Simulation summary

With r²SCAN+U, we obtain for AgWO₄ in P1̄, #2 a volume per atom of 13 Å³ per atom.
Calculations on a (201) slab of Ta₆AlSb in Pm3̄, #200 with DFT (r2SCAN) yield a vacuum work function of 4.2 eV.
Calculations on Al₂VO₅ in C2/c, #15 with r²SCAN+U yield a crystallographic density Dx of 4.18 g/cc.
With DFT (r2SCAN), we obtain for Sr₂BeN₂ in C2/m, #12 a shear modulus of 24 GPa and a Young's modulus E of 64 GPa.